First-principles data

At the PBEsol level, Pb substituting for In in Mg6InSn (space group P4/mmm) (1 in 8) shows a substitution energy of 0.14 eV.
According to vdW-DF2, an aluminum-on-gallium substitution in Ga2Pd3Ba (space group P6/mmm) (site fraction 1/12) (remark: doubtful: it includes the strain energy of another functional's geometry) has a substitution energy of -0.57 eV.
At the HSE06 level, a fluorine-on-oxygen substitution in CoPtO2 delafossite (site fraction 1/14) (remark: doubtful: it includes the strain energy of another functional's geometry) shows a substitution energy of 1.49 eV.
According to r²SCAN, an arsenic-on-niobium substitution in NbO (niobium(II) oxide) (space group Pm-3m) (site fraction 1/12) has a substitution energy of 2.79 eV.